DFT results

With transition-state theory on r2SCAN+rVV10 (no better than guessing on published processes), we obtain for the initial uptake of (benzene)(1,3-cyclohexadiene)ruthenium with no inhibitor on bare Ru(0001) vs. methylated amorphous SiO$_{2}$ standing in for SiOCH, σ(Si-CH$_{3}$) = 2.8 nm⁻², σ(OH) = 1.4 nm⁻² (precursor pressure at the surface 10 Pa) (remark: this method missed its lab check on sticking probabilities; first steps on ideal surfaces, not a film's selectivity; one patch of a glass that a learned potential made; the limits are for a further step that takes 1 s or no time; the slab may have a lower form; this approach missed its lab check on selectivity; uptake on Ru(0001) may be too high; uptake on SiOCH may be too low) a lower limit of log10 of the uptake-rate ratio Ru(0001)/SiOCH at 150 °C of 9.9, a lower limit of log10 of the uptake-rate ratio Ru(0001)/SiOCH at 250 °C of 9.2, a lower limit of log10 of the uptake-rate ratio Ru(0001)/SiOCH at 350 °C of 8.8, an upper limit of the log10 uptake-rate ratio Ru(0001)/SiOCH at 150 °C of 12.4, an upper limit of the log10 uptake-rate ratio Ru(0001)/SiOCH at 250 °C of 13.8 and an upper limit of the log10 uptake-rate ratio Ru(0001)/SiOCH at 350 °C of 14.7.